Computed values

Formula, Symmetry, System, Method, Computed band gap [eV]
HfSSe, Cm, "ultrathin sheet, 2-layer-thick film", PBE0@PBE, 2.07
MgZnHF₃, Cmcm, "(110) facet, slab thickness = 13.5 Å", HSE06@PBE, 7.13